Simulation summary

Crystal  Space group  System  Theory  Remark  Result
indium(I) selenide  C2/m  (100) in-plane biaxial strain of -2.4%  PBEsol  -  average DOS within approximately ±0.2 eV of the Fermi level 0.244 states/eV per atom; total energy per atom referenced to zero strain 3.627 meV/atom; mean biaxial stress (tension positive) -0.710 GPa
Zr2IrAu  Pmc21  -  AM05  -  average DOS within approximately ±0.2 eV of the Fermi level 0.639 states/eV per atom
HfN  P-62m  -3% biaxial strain in the (0001) plane  r2SCAN  doubtful: the average over energy may be far from the value at the Fermi level itself, and can even change the other way  average DOS within approximately ±0.2 eV of the Fermi level 0.397 states/eV per atom
La2Pd3Au4  Fmmm  under biaxial strain of -3% in the (100) plane, other dimensions fixed  SOGGA  -  average DOS within approximately ±0.2 eV of the Fermi level 0.392 states/eV per atom